Simulation summary

| Formula | Theory | Remark | Film's out-of-plane static permittivity |
|---|---|---|---|
| ferroelectric orthorhombic HfO2(100) grown on NiSi(001) | r²SCAN+rVV10 | this method missed its lab check | 18.5 |
| monoclinic Al2O3(100) grown on Ag(100) | r²SCAN+rVV10 | this method missed its lab check | 8.13 |
| P63mc BeO(11-20) on Fm-3m TaC(100) | r²SCAN+rVV10 | this method missed its lab check | 6.69 |
| AlN(10-10) grown on Ru(10-10) | r²SCAN+rVV10 | this method missed its lab check | 7.88 |